Simulation summary

## Al8CuMoTa (No. 8), neutral missing Al atom (next to 8 Al, 2 Cu and 2 Ta), 33 atoms per supercell, pure elements as reference
HSE results
remark: doubtful: it includes the strain energy of another functional's geometry
defect formation energy: 1.73 eV

## Fe4CaSr3O12 (No. 123), neutral missing Sr atom (site 2 of 3), 40 atoms per supercell, pure elements as reference
HSE results
remark: doubtful: it includes the strain energy of another functional's geometry
defect formation energy: 9.33 eV

## Ti5Hf5Ge6 (No. 38), neutral missing Ge atom (site 3 of 4), 32 atoms per supercell, pure elements as reference
rev-vdW-DF2 results
remark: doubtful: it includes the strain energy of another functional's geometry
defect formation energy: 3.90 eV

## CaScIn6 (P4/mmm), neutral Ca interstitial, 32-atom cell, from the pure elements
r²SCAN results
defect formation energy: 1.99 eV

## AgAu6Mg (No. 187), neutral H at an interstitial site, 24 atoms per supercell, pure elements as reference
GGA-PBEsol results
defect formation energy: 0.72 eV

## CdMgTe2 (No. 12), neutral antisite Mg on the Cd sublattice, 48 atoms per supercell, pure elements as reference
GAM results
remark: doubtful: it includes the strain energy of another functional's geometry
defect formation energy: -0.46 eV

## CuPtZr4 (No. 123), neutral antisite Pt on the Zr sublattice (14-fold site), 24 atoms per supercell, pure elements as reference
r2SCAN+SOC results
remark: doubtful: it includes the strain energy of another functional's geometry
defect formation energy: -0.22 eV

## Pt3IrZr2Si4 (No. 115), neutral antisite Ir on the Zr sublattice, 40 atoms per supercell, pure elements as reference
GGA-PBEsol results
defect formation energy: 4.20 eV